| crystal | method | remark | standard deviation over sites beside voids of the effective correlation energy U [eV] |
|---|---|---|---|
| an interstitial O2 molecule in amorphous In-Ga-Zn oxide (In:Ga:Zn = 2:1:2) | HSE06 (relaxed in HSE06) | a learned potential made the glass; not checked against measurements, and a related check on crystals missed | 0.40 |